Formula & Symmetry & System & Theory & Remark & Result \\
\hline
Fe₄Pd₃Ni(010) surface & C2/m & 5.4 Å thick film & DFT (PBEsol) & - & work function 4.39 eV \\
TiCo₂Al₃(110) surface & P4/mmm & 4.0 Å thick film & DFT (PBEsol) & doubtful & density of states within about 0.2 eV of the Fermi level 0.774 states/eV per atom; spin polarisation near the Fermi level -28.23 %; largest spin moment on one atom 0.694 μB \\
SnZnCrSe₄ & Imma & Ga_Sn center, substitution level 1/4 & DFT (r2SCAN) & - & density of states within about 0.4 eV of the Fermi level 0.267 states/eV per atom; spin polarisation near the Fermi level 36.85 %; net spin moment of the cell 11.56 μB; largest spin moment on one atom 3.112 μB \\
Zn6S5Se & C222 & neutral O interstitial, 24-atom cell & DFT (r2SCAN) & - & calculated widest gap near the Fermi level 2.295 eV; calculated gap between filled and empty levels 2.295 eV \\
AuI & C2/m & freestanding sheet, 1 monolayer & sX-LDA & - & calculated smallest direct gap 2.868 eV \\
RhAl₃ & P4₂/mnm & Fe_Rh center, substitution level 1/8 & hybrid DFT (HSE06) & - & density of states within about 0.4 eV of the Fermi level 0.207 states/eV per atom \\
Ta₅Ru₆Cu & Immm & neutral Hᵢ center, 24-atom supercell, referenced to the pure elements & r²SCAN+SOC & doubtful: it includes the strain energy of another functional's geometry & formation energy 0.58 eV \\
Ba₃ScFe₂O₉ & P3̄m1 & - & hybrid DFT (HSE06) & - & density of states within about 0.4 eV of the Fermi level 0.121 states/eV per atom; spin polarisation near the Fermi level 89.96 %; largest spin moment on one atom 3.376 μB \\